Calculated properties

Crystal & Case & Functional & Remark & Result \\
\hline
one Ne atom on free-standing monolayer h-BN with a 13-atom hole (the three rings about one B) whose 9 rim atoms each carry one H & - & HSE06-D3(BJ) on r²SCAN+rVV10 geometries & r2SCAN+rVV10 missed its lab check on the few such cases measured & Ead at the equilibrium physisorption distance (negative means bound) -0.051 eV \\
(0001)-oriented 4H-SiC in which every outermost silicon atom carries one hydrogen atom & etch step (*C)3Si• + ClF3(g) → (*C)3SiF + ClF2(g) (the dangling bond taking F from ClF3), 0.98 nm² cell & HSE06-D3(BJ)//r²SCAN+rVV10 & on the hexagonally stacked one of this polytype's two terraces & calculated E_gap (thin slab, incl. surface states, before reaction) 2.21 eV; position of the slab's highest filled level prior to reaction, with the vacuum level set to zero -5.63 eV; lowest unoccupied level of the slab relative to the vacuum level before reaction -3.42 eV \\
Si–Ge bond oxidation in SiH2(GeH3)-GeH3 (SiGe model cluster) by aqueous HO2⁻ & no further explicit waters, etchant at 1 mol/L, multistep oxidation & r²SCAN-D4/SMD//B3LYP-D4 & this method missed its lab check; with so few waters the separated reactants lie too high, so the etchant seems too reactive & relative Gibbs energy of the pre-reactive complex (25 °C, separated reactants as zero) 22.1 kJ/mol; free energy of the adduct intermediate relative to the isolated reactants at 25 °C -25.7 kJ/mol; TS2 free energy at 25 °C referenced to infinitely separated reactants (Ge-O bond making, Si-Ge and O-O bond breaking) -24.5 kJ/mol; ΔG of the product complex vs. separated reactants (25 °C) -429.1 kJ/mol \\
B1 magnesium oxide & Li_Mg-N_O, charge +3, spin 1/2, about Cs symmetry, nucleus: Mg with 5 O at 1.95 to 2.14 Å and 1 N at 2.34 Å, 2.34 Å from the atom with the most spin, mean of 2 alike & PBEsol on HSE06 geometries & the isotropic part lacks core polarization & ²⁵Mg isotropic hyperfine coupling constant 0.91 MHz; axial component b of the ²⁵Mg hyperfine tensor (A∥ = A_iso + 2b) 0.18 MHz \\